First-principles data

cubic antiperovskite K3OI, P = 2 GPa by DFT-PBEsol -> average electron effective mass 0.31 mₑ
InAlN2 [R-3m, no. 166], sheared by +1.12% between the [1-100] and [0001] axes by DFT-PBEsol (remark: doubtful) -> average electron effective mass 0.33 mₑ